DFT results

C4H14I2CoN2O6 (P21/c) was studied in WC (remark: doubtful: it includes the strain energy of another functional's geometry), where its formation enthalpy equals -0.67 eV atom⁻¹.

Within AM05, Pb4CdSe5 (I4/mmm) is found to have a formation enthalpy of -0.50 eV atom⁻¹.

Within PET-OMat-S (machine-learned potential), Pt3Cu4 (R3m) is found to have a formation enthalpy of -0.09 eV atom⁻¹.

Within AM05, Ta4SnC2As (#187) (remark: doubtful: it includes the strain energy of another functional's geometry) is found to have a formation enthalpy of -0.54 eV atom⁻¹.

Within PBEsol, Sc2Fe2CSn2 (#12) (ferromagnetic) is found to have a formation enthalpy of -0.42 eV atom⁻¹.

Within SCAN, ZrNb2MoS8 (P3m1) (remark: doubtful: it includes the strain energy of another functional's geometry) is found to have a formation enthalpy of -1.18 eV atom⁻¹.

Within PBEsol, VNi6Si (#123) is found to have a formation enthalpy of -0.38 eV atom⁻¹.

ordered Sc0.6Al0.4N (#119) was studied in PBEsol, where its formation enthalpy equals -1.57 eV atom⁻¹.